Computed values

1. RhTlCs2F6 (Fm-3m): DFT-r2SCAN E_f -2.42 eV per atom
2. AuBiF6 (C2/c): DFT-r2SCAN average volume per atom 15.1 A^3/atom
3. phosphine (PH3) (R3m): r2SCAN+D4 ρ 0.89 g/cm³, energy relative to the most stable decomposition products 15 meV per atom [experiment: PH3 (phase not stated): density 0.896 g/cm³ (103 K)]
4. HfAg3KSe4 (P-43m): DFT-HSE06 average volume per atom 30.8 A^3/atom
5. AgDyS2 (R-3m): vdW-DF3-opt2 (remark: 4f moments left out) magnetic moment 0.00 μB per atom
6. Na2BaHgP2 (Pmc21): r2SCAN+rVV10 ρ 4.88 g/cm³, E_coh 2.73 eV per atom
7. CuBF6 (C2/m): DFT-r2SCAN F2 release energy 1.82 eV per molecule, relative mass loss Δm/m_0 for the first F2 release step 10.1 %
8. TaS8 (P1): r2SCAN+rVV10 average volume per atom 25.1 A^3/atom
9. niobium monosulfide (NbS) (Pnma): DFT-PBE magnetic moment 0.00 μB per atom
10. Ni2KP (Pmmn): DFT-PBE ρ 3.99 g/cm³, energy relative to the most stable decomposition products 16 meV per atom, E_coh 3.84 eV per atom, electronic DOS g(E_F) 0.31 per eV per atom
11. CoVAs (Pnma): DFT-PBE average volume per atom 12.9 A^3/atom
12. Li14Si3O13 (C2/c): DFT-r2SCAN average volume per atom 9.2 A^3/atom
13. MoVMg2O6 (P2_1/c): DFT-r2SCAN ρ 4.81 g/cm³, E_coh 5.62 eV per atom
14. Na2CuP (Cmcm): DD-r2SCANH with spin-orbit coupling calculated energy gap 1.40 eV
15. AuBaTeF (Cmce): r2SCAN+rVV10 E_f -2.10 eV per atom
16. Sc2S3 (Immm): diffusion Monte Carlo on cohesion (with LDA's fixed nodes) E_coh (DMC) 5.41 eV per atom [experiment: Sc2S3 (Fddd): cohesive energy 5.71 eV per atom (heats of formation)]
17. strontium nickelate (SrNiO3) (I4/mcm): DFT-r2SCAN average volume per atom 11.0 A^3/atom
18. Ni2BaP2 (I4/mmm): DFT-r2SCAN E_f -0.89 eV per atom
19. Cs2ThCl6 (P-3m1): r2SCAN0 calculated smallest valence-to-conduction band separation at the same k-point 7.52 eV, ρ 3.83 g/cm³
20. Sn9Ce2As9 (R-3m): DFT-PBE magnetic moment 0.00 μB per atom
21. cuprous oxide (Cu2O) (Pn-3m): r2SCAN+rVV10 ρ 6.28 g/cm³, energy relative to the most stable decomposition products 49 meV per atom, E_coh 4.19 eV per atom [experiment: density 6 g/cm³ (cubic), cohesive energy 1094.4 kJ/mol (standard enthalpy of atomisation at 298 K)]
22. sodium gallium hydride (NaGaH4) (Cmcm): DFT-PBE E_f -0.10 eV per atom
23. Fe3Mn (P6_3/mmc): DFT-PBE ρ 8.67 g/cm³, energy relative to the most stable decomposition products 11 meV per atom, E_coh 4.65 eV per atom, electronic DOS g(E_F) 0.97 per eV per atom
24. ThCl4 (I41/amd), start: HSE06: derived from G₀W₀@HSE06 E_g(G0W0) − E_g(HSE06) 1.71 eV
25. magnesium nitride chloride (Mg2NCl) (R-3m): DFT-r2SCAN average volume per atom 16.0 A^3/atom
26. SnRa2Br3Cl3 (P31m): HSEsol magnetic moment 0.00 μB per atom
27. InRh2Lu (Fm-3m): DFT-r2SCAN average volume per atom 17.4 A^3/atom
28. Ga2SeS2 (Imm2): r2SCAN+D4 ρ 4.18 g/cm³
29. YRuCuP2 (P4/nmm), no spin: DFT-r2SCAN ρ 6.76 g/cm³, E_coh 5.15 eV per atom, electronic DOS g(E_F) 0.21 per eV per atom
30. CoO(OH) (C2/m): DFT-r2SCAN E_f -1.24 eV per atom
31. CuMn2KSb2 (I4_1md): DFT-r2SCAN E_f -0.29 eV per atom
32. RbCsO (Pnma): r2SCAN+rVV10 ρ 4.67 g/cm³, energy relative to the most stable decomposition products 10 meV per atom, E_coh 2.63 eV per atom